Simulation summary

With r2SCAN meta-GGA, we obtain for Ag₂PdZr in I4/mmm, No. 139 a lowest ω_opt(Γ) (< 0 if imaginary) of 109.3 cm⁻¹, a phonon-limited in-plane resistivity ρ_ab at 300 K of 40.15 μΩ-cm, a phonon contribution to the c-axis resistivity at 300 K of 127.5 μΩ-cm, an EPC constant λ of 0.589 and an electron MFP at 300 K of 4.836 nm.
With vdW-DF-cx, we obtain for ordered Hf₀.₅Zr₀.₅TaSi in Fmm2, No. 42 a density of states within about 0.2 eV of the Fermi energy of 0.552 states/eV per atom.
With r2SCAN+rVV10, we obtain for Ti₃ZrHf₂N₆ in C2/m, No. 12 a density of states within about 0.4 eV of the Fermi energy of 0.381 states/eV per atom.
With DFT (PBEsol), we obtain for VSrNO₂ in Ima2, No. 46 a formation energy of -2.23 eV/atom.